First-principles data

## prereaction complex for gas-phase formation of ZrCl2F2 and HCl from ZrCl3F and HF by protonolysis, singlet
ωB97X-D3(BJ) results
H-Cl bond distance (bond that forms during the reaction): 2.33 angstrom
H-Cl Mayer bond order (bond formed by the reaction): 0.06

## the reactant complex of the gas-phase protolysis IrCl3 + HN(CH3)2 → Ir(N(CH3)2)Cl2 + HCl, triplet
ωB97X-D3(BJ) results
H-Cl bond distance (bond that forms during the reaction): 2.51 angstrom
H-Cl Mayer bond order (bond formed by the reaction): 0.04

## HfCl4 + CH3CH2OH → Hf(CH3CH2O)Cl3 + HCl protolysis transition state in the gas phase, singlet path
ωB97X-D3(BJ) results
bond-forming H···Cl distance: 1.40 angstrom
H–Cl Mayer bond order (forming bond): 0.72

## entrance-channel complex of the protolysis VCl4(g) + HN(CH3)2(g) → V(N(CH3)2)Cl3(g) + HCl(g), doublet
ωB97X-D3(BJ) results
H-Cl bond distance (bond that forms during the reaction): 2.84 angstrom
H-Cl Mayer bond order (bond formed by the reaction): 0.00

## the transition state of the gas-phase protolysis MoOCl3 + HN(CH3)2 → MoO(N(CH3)2)Cl2 + HCl, doublet path
ωB97X-D3(BJ) results
bond-forming H···Cl distance: 1.35 angstrom
H–Cl Mayer bond order (forming bond): 0.80

## intermediate complex in the gas-phase protolytic reaction between MoO(NH2)2Cl2 and NH3 forming MoO(NH2)3Cl and HCl, singlet, whose only reacting bonds are the old H-N and the new Mo-N
ωB97X-D3(BJ) results
H-Cl bond distance (bond that forms during the reaction): 2.11 angstrom
H-Cl Mayer bond order (bond formed by the reaction): 0.19